Within PBE+D3(BJ), HfPtSe4 in P2/m (+1.5% uniaxial strain along [001], other dimensions held) is found to have a mean NN distance of 2.578 Å, a distance from platinum to the closest atom in its first coordination shell of 2.546 Å and a maximum first-shell Pt–neighbour separation r_max of 2.583 Å.
CaMg4Sc in P-6m2 (on the lattice of CaMg4Yb) was studied in DFT-PBEsol, where its mean NN distance equals 3.181 Å and its Sc-site bond length averaged over the 16 nearest neighbours equals 3.632 Å.
Within PBE+D3(BJ), hexagonal MoTiSe2S2 in #187 (under biaxial strain of -3% in the (0001) plane, other dimensions fixed) is found to have a mean NN distance of 2.455 Å, a distance from selenium to the closest atom in its first coordination shell of 2.507 Å and a maximum first-shell Se–neighbour separation r_max of 2.507 Å.
Within DFT (LDA), orthorhombic HfGeO4 in #65 (under biaxial strain of +2% in the (001) plane, other dimensions fixed) is found to have a mean NN distance of 1.951 Å, a distance from oxygen to the closest atom in its first coordination shell of 1.920 Å and a maximum first-shell O–neighbour separation r_max of 2.118 Å.